Computed values

Ag₂BaSiTe₄ (I222) by DFT (r2SCAN) -> lowest Γ-point phonon frequency excluding acoustic modes (imaginary reported as negative) 17.39 1/cm
SnIrCa (P4/nmm) by DFT (r2SCAN) -> lowest Γ-point phonon frequency excluding acoustic modes (imaginary reported as negative) 87.19 1/cm
Ga₅RuSc (P4/mmm) by PET-OMat-S (machine-learned potential) -> lowest Γ-point phonon frequency excluding acoustic modes (imaginary reported as negative) 84.80 1/cm
Mg₂CaSb₂O₈ (P3̄) by MACE-MPA-0 (machine-learned potential) -> lowest Γ-point phonon frequency excluding acoustic modes (imaginary reported as negative) 51.13 1/cm
Al₂CaS₄ (P4̄2m) by DFT (r2SCAN) -> lowest Γ-point phonon frequency excluding acoustic modes (imaginary reported as negative) 99.19 1/cm
MoGeP (P4/nmm) by DFT (r2SCAN) -> lowest Γ-point phonon frequency excluding acoustic modes (imaginary reported as negative) 133.3 1/cm
LiAu₄Ni (P4/mmm) by hybrid DFT (HSE06) -> lowest Γ-point phonon frequency excluding acoustic modes (imaginary reported as negative) 41.94 1/cm
ordered HgS₀.₈Te₀.₂ (R3m) by DFT (PBEsol) -> lowest Γ-point phonon frequency excluding acoustic modes (imaginary reported as negative) 13.67 1/cm
SnAg₂MgSe₄ (I4̄2m), (100) in-plane biaxial strain of +0.5% by SevenNet-l3i5+D3(BJ) (machine-learned potential) -> lowest Γ-point phonon frequency excluding acoustic modes (imaginary reported as negative) 26.45 1/cm
FeMn (Cmmm) by PET-OMat-S (machine-learned potential) -> lowest Γ-point phonon frequency excluding acoustic modes (imaginary reported as negative) 177.0 1/cm
ZrTiSi2 (P21/m) by hybrid DFT (HSE06) -> lowest Γ-point phonon frequency excluding acoustic modes (imaginary reported as negative) 163.3 1/cm
Ru₂NbTi (P4/mmm), [100], [001] shear strain component = +3.6% by HSE12 -> lowest Γ-point phonon frequency excluding acoustic modes (imaginary reported as negative) 137.6 1/cm
LaCo2PbSi (I4mm) by DFT (PBEsol) -> lowest Γ-point phonon frequency excluding acoustic modes (imaginary reported as negative) 108.5 1/cm
Pb₃Zn₃Se₅Te (P3m1), same cell size and shape as Zn₃Hg₃Se₅Te by PET-OMAD-S (machine-learned potential) -> lowest Γ-point phonon frequency excluding acoustic modes (imaginary reported as negative) -45.85 1/cm
ordered Sn₀.₂Si₀.₃Ge₀.₅ (R3m), [0001], [11̄00] shear strain component = +1.5% by DFT (r2SCAN) -> lowest Γ-point phonon frequency excluding acoustic modes (imaginary reported as negative) 39.84 1/cm
ZnAuPtSr (R3m) by hybrid DFT (HSE06) -> lowest Γ-point phonon frequency excluding acoustic modes (imaginary reported as negative) 80.05 1/cm